Calculated properties

| Formula | Case | Method | Mean bond length from Au to Br [Å] | Mean bond length from Au to water [Å] | Number of hydrogen bonds donated to the outer waters | Number of hydrogen bonds accepted from the outer waters |
|---|---|---|---|---|---|---|
| [AuBr2(H2O)2]⁺(aq) | square-planar geometry, singlet state | B3LYP-D4/C-PCM with 12 explicit outer waters | 2.427 | 2.068 | 4 | 1 |